O3-CoNaO$_{2}$ [R$\bar{3}$m, No. 166] | r²SCAN | density: 5.10 g/cm³ | energy above competing phases: -52 meV/atom | cohesive energy: 4.46 eV/atom
Pt$_{3}$RbB [P6/mmm, No. 191] | r²SCAN | density: 13.77 g/cm³ | energy above competing phases: 96 meV/atom | cohesive energy: 5.02 eV/atom | states at Fermi level: 0.25 per eV per atom